DFT results

## Ca4MgAg3 (P4/mmm), neutral Mg-on-Ca antisite, 32-atom cell, from the pure elements
r²SCAN+SOC results
remark: doubtful: it includes the strain energy of another functional's geometry
E_f: 0.3 eV

## hexagonal Mg₃PtSi₂Y₃ (No. 189), Pt_Mg (q = 0), pure-element reservoirs, 27-atom supercell
HSE06 results
remark: doubtful: it includes the strain energy of another functional's geometry
E_f: -0.8 eV

## trigonal PRhTi (No. 157), Se_P (next to 6 Rh and 3 Ti), 1-in-9 replacement
OFR2 results
substitutional energy: 1.3 eV

## cubic FeNiO₆Sr₂ (No. 225)
r²SCAN+rVV10 results
D(E) averaged from about 0.4 eV below to about 0.4 eV above E_F: 0.479 states/eV per atom
highest spin moment of any atom: 2.905 μ_B

## cubic BaCsH₆Ir(110) slab (No. 216), d_slab = 8.8 Å
PBEsol results
surface energy: 0.3 J m⁻²

## tetragonal Ba₃Fe₂O₅Te (No. 123), Baᵢ (q = 0), supercell size: 33 atoms
HSE06 results
remark: not the ground state
net spin magnetisation per cell: 28 μ_B
highest spin moment of any atom: 4.029 μ_B

## tetragonal FeNi(100) slab (No. 129), d_slab = 3.7 Å
EAM (force field) results
surface energy: 2.0 J m⁻²

## In2Si2O7 (Fd-3m), Sb substituting for Si, 1 in 8
r²SCAN+D3(BJ)-ATM results
substitutional energy: 6.0 eV

## Li3OsO4 (C2/m), (010) surface, 4.3 Å film
SevenNet-l3i5 (machine-learned potential) results
remark: not the ground state
surface energy: 1.3 J m⁻²

## monoclinic CdGa₆In₂Sr₃Zn₃ (No. 5)
r²SCAN results
D(E) averaged from about 0.4 eV below to about 0.4 eV above E_F: 0.308 states/eV per atom

## MgZr4N5 (I4/m), H substituting for N (next to 2 Mg and 4 Zr), 1 in 15
PBEsol results
substitutional energy: 3.2 eV

## monoclinic Ir₂Rh₃(010) slab (No. 11), d_slab = 7.6 Å
HISS+SOC results
vacuum work function: 5.4 eV

## monoclinic As₃Sr (No. 12)
PBEsol results
mean atomic volume: 24 Å3/atom

## tetragonal Al₃BaGa₄ (No. 123)
HSE06 results
D(E) averaged from about 0.4 eV below to about 0.4 eV above E_F: 0.243 states/eV per atom

## orthorhombic AgAl₈Ni₆Pt (No. 65), Ag_Ni (q = 0) (site 3 of 3), supercell size: 32 atoms
PBEsol results
D(E) averaged from about 0.4 eV below to about 0.4 eV above E_F: 0.347 states/eV per atom

## orthorhombic Ge₃Pd₃Ti₂W (No. 38), V_Ge (q = 0) (next to 6 Pd, 2 Ti and 1 W), supercell size: 36 atoms
r²SCAN results
D(E) averaged from about 0.4 eV below to about 0.4 eV above E_F: 0.664 states/eV per atom